Calculated properties

formula & symmetry & functional & result \\
\hline
Tl4AtBr3 & Cmmm, #65 & r2SCAN+rVV10 shifted to the HSE06 gap & calculated onset above band gap 0.22 eV; onset of direct absorption at 10 per μm 3.42 eV; direct absorption at 589 nm 0.00 per μm; efficiency of an ideal solar cell 0.5 μm thick by direct absorption 10.5 % \\
TlAgO(SeO4) & C2/c & DFT-r2SCAN & electron density of states mass 0.36 m_e; effective density of conduction states at 300 K 5.5e+18 per cm³; distance to the next conduction band 3.11 eV; hole mass 7.0 m_e; hole density of states mass 9.0 m_e; effective density of valence states at 300 K 6.8e+20 per cm³ \\
K2VI4Br2 & C2/m, #12 & r2SCAN+U+rVV10 & electron density of states mass 4.4 m_e; effective density of conduction states at 300 K 2.3e+20 per cm³; distance to the next conduction band of its spin 0.00 eV; distance to the conduction bottom of the other spin 1.05 eV; hole mass 0.94 m_e; hole density of states mass 1.3 m_e \\
IrPd3Ge4 (iridium palladium germanide) & Pm, #6 & DFT-r2SCAN & electrons per atom (filled shells, Ge 4p) 2.6; band centre from the Fermi level (filled shells, Ge 4p) -4.03 eV \\